Computed values

At the PBEsol level, Fe4CoPt2Ni (space group P4mm, No. 99) shows a D(E) averaged from about 0.2 eV below to about 0.2 eV above EF of 0.835 states/eV per atom, a spin polarization ratio near the Fermi energy of -56.25 %, a Hill shear modulus of 98.00 GPa, a Hill Young's modulus EH of 256.5 GPa, a second-order elastic constant C11 of 380.4 GPa and a second-order elastic constant C12 of 99.64 GPa.

At the r2SCAN+D3(BJ)-ATM level, a Ge atom occupying a Si lattice site (GeSi) (site 5 of 5) in 15R-SiC (space group R3m, No. 160) (on 1 of 35 sublattice sites) (remark: doubtful: the cell isn't fully relaxed) shows an energy of substitution of 1.39 eV.

According to r²SCAN, an O atom occupying a N lattice site (ON) in Hf2GeN (space group P63/mmc, No. 194) (on 1 of 8 sublattice sites) has a cell parameter a of 3.249 angstrom, a cell length c of 13.28 angstrom, a doped-site bond distance d_avg, averaged over the 6 nearest neighbours of 2.293 angstrom and a per-atom volume change ΔV/V0 of 0.030 %.

According to PBEsol, a neutral Cr vacancy (site 2 of 4) in Ta3Cr8Ga (space group P3m1) (36-atom cell, from the pure elements) has a defect formation enthalpy ΔHf of 2.41 eV.

According to LAK, Ca4IrO6 (space group R-3c, No. 167) has a calculated maximum gap around the Fermi energy of 2.716 eV and a calculated occupied-unoccupied gap of 0.000 eV.

According to MACE-MPA-0+D3(BJ) (machine-learned potential), La2FeAlO6 (100) (space group I4/m, No. 87) (8.1 Å thick layer) (remark: not the ground state) has a surface energy σ of 1.30 J/m^2.

At the r2SCAN+D3(BJ) level, ordered Cd0.25Hg0.75O (space group Pm, No. 6) shows an average distance between Hg and its 2 nearest neighbours of 2.083 angstrom and an average distance between Cd and its 2 nearest neighbours of 2.168 angstrom.

According to N12, the (100) surface of CuInSn (space group P4/nmm) (4.5 Å film) (remark: doubtful) has a D(E) averaged from about 0.2 eV below to about 0.2 eV above EF of 0.349 states/eV per atom.

According to PBEsol, the (101) surface of Lu2MoO6 (space group I-42m) (11.6 Å film) has an EA of 3.33 eV.

At the PBEsol level, Sb4SeTe5 (space group Imm2) shows a volume per atom of 29.7 Å3/atom.

According to HSE06, a Mn atom occupying a Ru lattice site (MnRu) in Ba3SrRu2O9 (space group P-3m1, No. 164) (on 1 of 6 sublattice sites) (remark: doubtful) has a net spin magnetic moment per cell of 0.999 μB and a largest atomic spin magnetic moment of 2.890 μB.

According to PBEsol, a neutral Nb vacancy (VNb) in Nb2PtSi2 (space group P4/mbm, No. 127) (30 atoms per supercell, pure elements as reference) has a defect formation enthalpy ΔHf of 1.63 eV.

At the PET-OMat-S (machine-learned potential) level, a Zr atom occupying a Hf lattice site (ZrHf) in Hf2NbPd9 (space group P4/mmm, No. 123) (on 1 of 4 sublattice sites) shows an energy of substitution of 0.22 eV.

According to rVV10, a freestanding sheet of Sb2Se3 (space group P21/c, No. 14) (1-layer-thick film) has an electron effective mass of 0.37 mₑ.

At the PBEsol level, a neutral Al vacancy (VAl) in EuGa2Al2 (space group I4/mmm, No. 139) (calculated in a cell of 25 atoms) shows a mean outward displacement of first-shell atoms from the defect site of -0.330 angstrom and a maximum host-atom displacement of 0.342 angstrom.

At the PBEsol level, Be2HgZnSe4 (space group Cm, No. 8) shows a volume per atom of 21.0 Å3/atom.